First-principles data

compound  space group  lab value  functional  enthalpy of formation [eV per atom]
Nb5Zn2Si  I4/mcm  -  r²SCAN  -0.31
GeMgSe3  Pm  -  r²SCAN  -0.73
GaHIP  P3m1  -  HSE06+D3  -0.33
Ta3Sn  Pm-3n  -  r²SCAN  -0.08
F6Mn2Ni  R3  -  r2SCAN+U  -2.68
B4O8Si  C2  -  r²SCAN  -2.60
phenakite-type Be2GeO4  -  -  HSE  -2.39
Ca3TlN  Pm-3m  -  r²SCAN  -0.76
Lu2O6Pb3  R-3c  -  r²SCAN  -2.25
BBe2CuSe4  I-42m  -  HSE  -0.59
HBO2  Cc  HBO2 (phase not stated): formation enthalpy -794.25 kJ/mol (298.15 K)  r²SCAN  -1.95
Cu4O12SbTa2Zn  P1  -  r2SCAN+U  -1.81
ZnSn2Br6  Cm  -  r²SCAN  -0.86
B4HfZr  P6/mmm  -  r²SCAN  -1.08
NbTa3Tc4  Im-3m  -  r²SCAN  -0.54
BiInSe2  R-3m  -  HSE  -0.39
C4Hf3Ta  R-3m  -  r²SCAN  -1.01
TaSiAs  P4/nmm  -  r²SCAN  -0.54
B4FeGd2Os  P21/m  -  r²SCAN  -0.48
AlKSn5  P3121  -  r2SCAN+rVV10  -0.11
L12 Ni3Sn  Pm-3m  Ni3Sn (LT, P63/mmc): formation enthalpy -93.8 kJ/mol, or -0.243 eV/atom (298 K)  GGA-PBEsol  -0.22
Nb3MoO8  Cm  -  r2SCAN+U  -2.65
PdSi2  Fm-3m  -  r²SCAN  -0.14
OsPaSb3  Pbcm  -  r²SCAN  -0.34